DFT results

| crystal | space group | case | theory | result |
|---|---|---|---|---|
| intermetallic Ag7Al2 | P-3m1 | - | DFT (r2SCAN) | E_f -0.01 eV atom⁻¹ |
| yttrium scandium aluminum nitride (Y2ScAlN4) | C2/m | - | DFT-PBEsol | theoretical band-gap energy 0.19 eV |
| GeBiSbSe4 | - | sheet | DFT (r2SCAN) | E_vac − E_CBM 4.74 eV |
| H2O3V | C2/c | (001)-layered antiferromagnetic order | rev-vdW-DF2 | maximum atom-resolved spin moment 0.925 μB; energy relative to the ferromagnetically initialized configuration -18.40 meV per V atom |